With PBE, we obtain for neutral interstitial H in gallium nitride (36-atom cell, Ga-rich) (remark: doubtful: it includes the strain energy of another functional's geometry) an E_form of 3.40 eV.
With LDA, we obtain for a neutral vacant P site in AlInGaPSb2 [P21, no. 4] (24-atom cell, from the pure elements) (remark: doubtful: it includes the strain energy of another functional's geometry) an E_form of 2.74 eV.